## the reaction C2H5* → CH3* + CH2* on Mo(110)
optB88-vdW//rev-vdW-DF2 results
remark: not checked against measurements
reaction energy relative to isolated adsorbed species, without coadsorbate interactions: -0.35 eV

## amorphous SiO2 with 4.1 OH per nm², reaction O-H* + HfI4 → O-HfI3* + HI at a full inhibitor layer of acetic acid (bound by AcOH + OH* → C2H3O2* + H2O; 3.4 per nm²), less one molecule per cell,, 1.45 nm² cell
HSE06-D3(BJ)//r²SCAN+rVV10 results
remark: not checked against measurements; one patch of a glass that a learned potential made; the separated products may be too high; the slab has a lower form
reaction energy from the separated reactants to the separated products: -1.07 eV

## bond scission of adsorbed CHICO that gives CICO* and H* on ruthenium (0001)
rev-vdW-DF2 results
remark: not checked against measurements
reaction energy relative to isolated adsorbed species, without coadsorbate interactions: 3.47 eV

## H2O2(ad) → 2 OH(ad) on Rh(111) (CH3C precoverage: 6.0 nm⁻²), 1.01 nm² cell
optB88-vdW//rev-vdW-DF2 results
remark: not checked against measurements
reaction energy relative to isolated adsorbed species, without coadsorbate interactions: -2.42 eV

## hydrogen-terminated silicon (111) with one Si-H bond per top-layer atom, etch step (*Si)GeH2Cl → *SiH + GeHCl(g) (GeHCl leaving), 1.15 nm² cell
rev-vdW-DF2//r²SCAN+rVV10 results
remark: r2SCAN+rVV10 missed its lab check on desorption
energy of reaction to form the isolated products: 1.44 eV